First-principles data

Q: What does PBEsol give for Sr2CuAsO6 [Fm-3m] (using the Sr2CuSbO6 cell parameters)?
A: The mean distance to the nearest neighbour is 2.085 Å and the mean distance from the As site to its 6 nearest neighbours is 1.889 Å.

Task: estimate the r²SCAN result for KLaHfTiO6 [F-43m].
Answer: calculated smallest direct gap 2.889 eV

Task: estimate the r²SCAN result for Hg3SSeTe [P3m1].
Answer: bulk modulus 47 GPa

Q: What does PBE give for lithium antimonide (Li5Sb) [R32] (under biaxial strain of +0.8% in the (0001) plane)?
A: The strain normal to the (0001) plane is -0.237 %.

Task: estimate the MACE-MPA-0 (machine-learned potential) result for zirconium titanium vanadium silicide (Zr2TiVSi8) [P2].
Answer: formation energy -0.47 eV/atom

Q: What does r2SCAN+D3(BJ) give for cadmium tin oxide (CdSnO2) [P4mm] (1 GPa)?
A: The calculated smallest direct gap is 1.309 eV.

Task: estimate the GFN1-xTB (tight binding) result for CdGa2O4 [R3m] (+4.5% shear strain between [1-100] and [0001]).
Answer: energy relative to the unstrained cell 0.640 meV/atom and shear stress 0.326 GPa

Task: estimate the PBE result for ruthenium silicide (RuSi) [Fm-3m] (4.5 GPa).
Answer: enthalpy relative to the P213 structure 688.8 meV/atom